Simulation summary

Formula & Space group & Case & Method & Remark & Result \\
\hline
CdNiOS & P4/nmm & - & v2-sregTM & - & density of states within about 0.2 eV of the Fermi level 0.481 states/eV per atom \\
Rb2AgRhF6 & Fm-3m & - & DD-r2SCANH & - & calculated band gap 5.64 eV \\
V5Ge & Cmmm & at 15 GPa & MACE-MPA-0 (machine-learned potential) & without LO-TO splitting & highest zone-center phonon 304 cm-1 \\
NbIrTiAl & F-43m & fixed NbIrCuAl cell & PBEsol & - & lowest optical phonon at the zone centre (negative if imaginary) 172.2 cm⁻¹ \\